Q: What does DFT-PBEsol give for ScCd3AlO6 (space group R3m) (at 12 GPa)?
A: The computed E_g is 0.6 eV.

Task: estimate the SCAN result for NaSrAs (space group F-43m).
Answer: computed E_g 1.8 eV

Task: estimate the revTPSS result for PdAg (space group Fd-3m).
Answer: computed E_g 0.0 eV

Task: estimate the r2SCAN+D3(BJ) result for dipotassium diselenide (space group Immm).
Answer: computed E_g 1.3 eV